Simulation summary

Task: estimate the strained cells' levels (r2SCAN, without spin-orbit coupling) result for Li5SrMgBi2Sb in R3m (temperature: 600, bands: hse06, carriers: electrons, doping: 19).
Answer: electron deformation potential 2.1 eV

Q: What does strained cells' levels (r2SCAN, without spin-orbit coupling) give for Na2In2Bi2Sb5As in Pm?
A: The electron deformation potential is 3.1 eV.

Q: What does strained cells' levels (r2SCAN, without spin-orbit coupling) give for ZrSn2Se4 in Pbam (temperature: 900, bands: hse06, carriers: electrons, doping: 19)?
A: The electron deformation potential is 1.0 eV.

Q: What does strained cells' levels (r2SCAN, without spin-orbit coupling) give for Tl2Ni2O7 in Fd-3m (temperature: 900, bands: hse06, carriers: electrons, doping: 19)?
A: The electron deformation potential is 3.1 eV.

Q: What does strained cells' levels (r2SCAN, without spin-orbit coupling) give for CuScTe2 in P3m1 (temperature: 900, bands: hse06, carriers: electrons, doping: 19)?
A: The electron deformation potential is 1.3 eV.

Task: estimate the strained cells' levels (r2SCAN, without spin-orbit coupling) result for TlW3Re3Se8 in R3 (temperature: 900, bands: hse06, carriers: electrons, doping: 19).
Answer: electron deformation potential 0.7 eV

Q: What does strained cells' levels (r2SCAN, without spin-orbit coupling) give for CuZnAuSiTe4 in I-4 (temperature: 600, bands: hse06, carriers: electrons, doping: 19)?
A: The electron deformation potential is 5.4 eV.

Q: What does strained cells' levels (r2SCAN, without spin-orbit coupling) give for ordered Hg0.75Zn0.25S in I-42m (temperature: 600, bands: hse06, carriers: electrons, doping: 19)?
A: The electron deformation potential is 4.8 eV.

Task: estimate the strained cells' levels (r2SCAN, without spin-orbit coupling) result for ZnGa2GeO6 in R3 (temperature: 300, bands: hse06, carriers: electrons, doping: 19).
Answer: electron deformation potential 10.5 eV

Q: What does strained cells' levels (r2SCAN, without spin-orbit coupling) give for CaCo4Sn2Sb10 in P1 (temperature: 300, bands: hse06, carriers: electrons, doping: 19)?
A: The electron deformation potential is 1.6 eV.

Task: estimate the strained cells' levels (r2SCAN, without spin-orbit coupling) result for Ag2ZnGeTe4 in I-4 (temperature: 600, bands: hse06, carriers: electrons, doping: 19).
Answer: electron deformation potential 4.7 eV

Task: estimate the strained cells' levels (r2SCAN, without spin-orbit coupling) result for InSnAsSe in R3m (temperature: 300, bands: hse06, carriers: electrons, doping: 19).
Answer: electron deformation potential 1.6 eV